Task: estimate the r2SCAN+rVV10//rev-vdW-DF2 result for the elementary step CCHC(C)CH(C)O* + * → CCHC(C)CHO* + C* on Ru(10-11) (remark: the same calculation in rev-vdW-DF2 missed its lab check).
Answer: transition-state energy relative to the adsorbed reactant 0.50 eV

Task: estimate the rev-vdW-DF2 result for H loss from cyclic CCHCHCHCHCH* to cyclic CCCHCHCHCH* and adsorbed H on Al-terminated Al<sub>3</sub>Ti(110) (remark: this method missed its lab check).
Answer: transition-state energy relative to the adsorbed reactant 0.84 eV